Calculated properties

Formula	Space group	Method	Result
orthorhombic Ba5(BO3)3Br	C222_1	DFT-r2SCAN	E(VB) − E(VB−1) 0.00 eV
triclinic Mg2FeWO6	P1	r2SCAN+U shifted to the HSE06 gap	long-wavelength index of refraction 2.15; optical permittivity ε_opt 4.62; n(589 nm) 2.31; long-wavelength Δn 0.076; birefringence (λ = 589 nm) 0.193; direct optical absorption onset E_onset at 1 μm⁻¹ 2.32 eV
ScRhGa2	Cmcm	DFT-r2SCAN	unscreened Drude plasma energy 4.97 eV; lowest principal unscreened plasma frequency 4.70 eV; ħω of the lowest plasmon 15.66 eV; plasmonic FOM (−Re ε/Im ε) at 633 nm 0.26; solar absorptance of an opaque sample 41 %; VLT (10 nm film) 33 %
orthorhombic Mg5Pt6Zn	Immm	DFT-r2SCAN	resistivity × MFP, worst axis 19.1 ×10⁻¹⁶ Ω m²
monoclinic AgAuZn	Cm	DFT-r2SCAN	absorptive part of the interband relative permittivity at 0.5 eV 80; absorptive part of the interband relative permittivity at 0.75 eV 29; absorptive part of the interband relative permittivity at 1 eV 14; absorptive part of the interband relative permittivity at 1.25 eV 7.8; absorptive part of the interband relative permittivity at 1.5 eV 5.3; absorptive part of the interband relative permittivity at 2 eV 4.9
orthorhombic CrPd3Au2	Cmmm	DFT-r2SCAN	Cr 3d projected DOS at the Fermi level (states/eV per Cr atom) 1.19; Pd 4d projected DOS at the Fermi level (states/eV per Pd atom) 0.57; Au 5d projected DOS at the Fermi level (states/eV per Au atom) 0.16
hexagonal ordered Cs2.5Na0.5As	P6_3/mmc	r2SCAN+rVV10	minimum sodium–arsenic bond distance d_min 2.74 Å; minimum cesium–arsenic bond distance d_min 3.64 Å; minimum cesium–sodium bond distance d_min 3.65 Å
orthorhombic CaMg14CoO16	Pmmm	r2SCAN+U	shear elastic modulus 123 GPa; E 294 GPa; Poisson's coefficient ν 0.20; crystallographic density D_x 3.74 g cm⁻³; modulus of hydrostatic compression 163 GPa; universal anisotropy index A^U 0.12
tetragonal MgNi4Ga8	I4/mmm	DFT-r2SCAN	absorptive part of the interband relative permittivity at 0.5 eV 64; absorptive part of the interband relative permittivity at 0.75 eV 71; absorptive part of the interband relative permittivity at 1 eV 48; absorptive part of the interband relative permittivity at 1.25 eV 35; absorptive part of the interband relative permittivity at 1.5 eV 29; absorptive part of the interband relative permittivity at 2 eV 18
monoclinic AlSBr	C2/m	r2SCAN+rVV10	average Al Bader charge 2.35 e; average S Bader charge -1.57 e; average Br Bader charge -0.78 e
In3VF6	Pnnm	r2SCAN+U	compression modulus 26 GPa
hexagonal YbNi4B	P6/mmm	DFT-r2SCAN	Drude plasma energy ħΩ_p 2.47 eV; root-mean-square Fermi velocity 1.44 ×10⁵ m/s; ρλ 17.1 ×10⁻¹⁶ Ω m²; min. plasma freq. 1.98 eV; maximum plasma energy ħω_p 3.24 eV; product of resistivity and electron mean free path along the most favourable axis 10.6 ×10⁻¹⁶ Ω m²
tetragonal ScHfCu2	P4/mmm	DFT-r2SCAN	total magnetic moment per atom 0.09 μ_B/atom
orthorhombic Li2CdP4O12	Pnma	r2SCAN shifted to the HSE06 gap	direct optical absorption onset E_onset at 1 μm⁻¹ 7.24 eV; calculated offset of the absorption onset above the band gap 0.51 eV; direct optical absorption onset E_onset at 10 μm⁻¹ 8.21 eV; 589 nm absorption coefficient due to k-conserving transitions 0.00 per μm; limiting efficiency of a 0.5-micrometre-thick solar cell based on the direct absorption spectrum 0.0 %
trigonal ordered Mg3.5Zn0.5Pd	P3m1	DFT-r2SCAN	4d orbital population per Pd atom (occupied states) 9.7; band center ε_4d − E_F of occupied Pd states -3.22 eV; 3d orbital population per Zn atom (occupied states) 10; band center ε_3d − E_F of occupied Zn states -7.55 eV
trigonal Pa2H2SeS	P-3m1	DFT-r2SCAN	6d orbital population per Pa atom (occupied states) 2.5; 5f orbital population per Pa atom (occupied states) 2.0; band center ε_5f − E_F of occupied Pa states -0.98 eV; 1s orbital population per H atom (occupied states) 1.0; band center ε_1s − E_F of occupied H states -5.10 eV; 4p orbital population per Se atom (occupied states) 4.3
orthorhombic Na3I2Br	Immm	DFT-HSE06	calculated electronic band gap 4.69 eV
rhombohedral Y2Pt6GaB	R-3m	DFT-r2SCAN	reflectance at 450 nm 56 %; reflectance at 550 nm 54 %; reflectance at 633 nm 53 %; reflectance at 650 nm 52 %
Ba3SrPtBi2	Immm	r2SCAN+rVV10	calculated minimum direct band gap 0.87 eV; calculated E_g^SOC 0.05 eV
orthorhombic K2VBr4	Cmmm	r2SCAN+U+rVV10	density-of-states mass of conduction electrons 2.4 m_e; effective density of states for electrons at T = 300 K 9.5e+19 cm⁻³; separation between the lowest conduction band and the next one of the same spin 0.17 eV; energy offset to the CBM of the other spin channel 0.47 eV; hole effective mass 6.2 m_e; m*_DOS,h 3.3 m_e
CoRh4CuGa2	P4/mmm	DFT-r2SCAN	atomic volume 13.1 A^3/atom
tetragonal MgNi2Si2	I4/mmm	DFT-r2SCAN	optical dielectric constant (real part, 633 nm) -11; dielectric loss factor ε″ at 633 nm wavelength 14
tetragonal SrMg4Sn2	P4_2/mnm	DFT-r2SCAN	mean ε2 over 800–2500 nm (interband only, no Drude term) 28
monoclinic C2H6O6S2Zn	Cc	DFT-r2SCAN	non-SOC r2SCAN band gap 4.33 eV